Simulation summary

| Formula | System | Theory | Remark | Vertical level above valence band of Al0.25Ga0.75N (charge +4 to +3) [eV] | Relaxation energy after the vertical transition (charge +4 to +3) [eV] | Mass-weighted displacement ΔQ between the charge states (+4/+3) [amu^½ Å] |
|---|---|---|---|---|---|---|
| near-interface V_Ga for SiO2 on polar-face Al0.25Ga0.75N | interface 2: N-polar Al0.25Ga0.75N(000-1) against SiO2, site 3.9 Å into Al0.25Ga0.75N with 4 N neighbours | HSE06 | one site in one model; the defect moves or rebonds away from this site; includes a wider rearrangement of the stack; not converged with the cell's size; this method missed its lab check | 0.96 | 0.84 | 2.3 |